Within HSE06 hybrid DFT, MgTiGa2 in No. 123 is found to have a D(E) averaged from about 0.2 eV below to about 0.2 eV above E_F of 0.273 states/eV per atom, an average Fermi velocity of 7.062 10⁵ m/s, an arithmetic mean of the Voigt and Reuss shear moduli of 68.89 GPa, a Young's modulus E in the Hill approximation of 165.9 GPa, a C11 of 185.3 GPa and a C12 of 32.49 GPa.
SnSi8C in R3m (-2.4% uniaxial strain along [11-20]) was studied in DFT (PBEsol), where its D(E) averaged from about 0.2 eV below to about 0.2 eV above E_F equals 0.131 states/eV per atom, its strain energy equals 4.323 meV atom⁻¹ and its tension-positive uniaxial stress equals -2.850 GPa.
Within mBEEF, Y4LaSb5 in No. 87 is found to have a D(E) averaged from about 0.2 eV below to about 0.2 eV above E_F of 0.108 states/eV per atom.
Within BEEF-vdW, Co5Cu3 in No. 166 is found to have a D(E) averaged from about 0.2 eV below to about 0.2 eV above E_F of 1.078 states/eV per atom, a spin polarization around the Fermi energy of -74.66 % and a maximum local spin moment of 1.637 μ_B.
Ta3ZnN in No. 63 (P = 4 GPa) was studied in DFT (PBEsol), where its D(E) averaged from about 0.2 eV below to about 0.2 eV above E_F equals 0.392 states/eV per atom.
Hg2SnSiAs4 in I-42m was studied in r2SCAN meta-GGA, where its D(E) averaged from about 0.2 eV below to about 0.2 eV above E_F equals 0.084 states/eV per atom.
GdFeGe2 in No. 63 was studied in HSE06 hybrid DFT (remark: doubtful: it relaxed to a cell whose proportions differ from the given one's by over 8%), where its D(E) averaged from about 0.2 eV below to about 0.2 eV above E_F equals 0.172 states/eV per atom, its spin polarization around the Fermi energy equals 7.62 % and its maximum local spin moment equals 7.161 μ_B.
Zr4C2PSe in No. 187 was studied in HSE06 hybrid DFT, where its D(E) averaged from about 0.2 eV below to about 0.2 eV above E_F equals 0.313 states/eV per atom, its arithmetic mean of the Voigt and Reuss shear moduli equals 125.7 GPa, its Young's modulus E in the Hill approximation equals 304.2 GPa, its C11 equals 313.7 GPa, its C12 equals 89.85 GPa and its C13 equals 105.0 GPa.
Sr2HfRuO6 in No. 12 (P = 10 GPa) was studied in rSCAN, where its D(E) averaged from about 0.2 eV below to about 0.2 eV above E_F equals 0.264 states/eV per atom, its spin polarization around the Fermi energy equals -100 % and its maximum local spin moment equals 1.462 μ_B.
Within HSE12s, Gd2Zn2In in No. 127 is found to have a D(E) averaged from about 0.2 eV below to about 0.2 eV above E_F of 0.490 states/eV per atom, a spin polarization around the Fermi energy of -32.71 % and a maximum local spin moment of 7.333 μ_B.
In2Te in No. 63 was studied in r2SCAN+D3(BJ), where its D(E) averaged from about 0.2 eV below to about 0.2 eV above E_F equals 0.351 states/eV per atom.
Within TASK, Fe5Ga2Sn in No. 139 is found to have a D(E) averaged from about 0.2 eV below to about 0.2 eV above E_F of 0.554 states/eV per atom, a spin polarization around the Fermi energy of -57.60 % and a maximum local spin moment of 2.913 μ_B.